Task: estimate the r2SCAN+rVV10 result for HgCdSe2 (space group C2/c).
Answer: conduction-band effective mass 0.32 mₑ